HSE06 run on cubic Zn7MgSe8 [F-43m], Ga_Mg, atomically ordered alloy finished: nearest-neighbour distance d_NN of Ga (neighbour: Se), charge +1 = 2.42 Å, Ga displacement from the ideal lattice site, charge state +1 = 0.01 Å